crystal; case; functional; remark; result
the aqueous cleavage of the Ge-O bond of Ge(OH)3-OSiH3 (a cluster model of SiGe's oxide) by OH⁻; no further explicit waters, etchant at 1 mol/L, associative path; PBE0-D3(BJ)/SMD//B3LYP-D4; "this method missed its lab check; the change with temperature is unreliable; with so few waters the barrier may be far off"; common logarithm of the transition-state theory (TST) rate per bond per second in 1 molar etchant at 80 °C 6.1
breaking of the silicon-silicon bond in SiH₂(SiH₃)-SiH₃ (a molecular model of silicon) by the OH⁻ ion in water; explicit solvation by 6 further H2O, 1 mol dm⁻³ etchant, by an associative mechanism; PBE0-D3(BJ)/SMD//B3LYP-D4; "this method missed its lab check; the change with temperature is unreliable"; common logarithm of the transition-state theory (TST) rate per bond per second in 1 molar etchant at 80 °C 2.7
breaking of the Si-O bond in a cluster model of SiO₂, Si(OH)₂F-OSi(OH)₃, on reaction with H₃PO₄ in the aqueous phase; 1 extra explicit H2O, 1 M etchant, associative mechanism; r2SCAN-D4/SMD//B3LYP-D4; "this method missed its lab check; the change with temperature is unreliable"; "common logarithm of the transition-state theory (TST) rate per bond per second in 1 molar etchant at 80 °C 3.7; common logarithm of the transition-state theory (TST) rate per bond per second in 1 molar etchant at 160 °C 3.5"
oxidation of Si(OH)₃-Si(SiH₃)(GeH₃)₂ (a cluster analogue of SiGe) at its Si-Si linkage by H₂O₂ in aqueous media; stepwise oxidation mechanism, 3 additional explicit waters, etchant concentration 1 mol/L; PBE0-D3(BJ)/SMD//B3LYP-D4; "this method missed its lab check; the change with temperature is unreliable"; common logarithm of the transition-state theory (TST) rate per bond per second in 1 molar etchant at 80 °C -1.1